At the OFR2 level, Fe₄Ir₇Ni in P3̄m1, No. 164 (remark: doubtful) shows a N(E) within ~0.4 eV of E_F of 1.034 states/eV per atom, a spin polarisation in the vicinity of the Fermi level of 5.81 % and a max. atomic spin moment m_s of 2.557 μB. According to HSE06 hybrid DFT, NiSbO₂ in C222₁, No. 20 has a N(E) within ~0.4 eV of E_F of 0.056 states/eV per atom, a spin polarisation in the vicinity of the Fermi level of -89.04 % and a max. atomic spin moment m_s of 1.031 μB.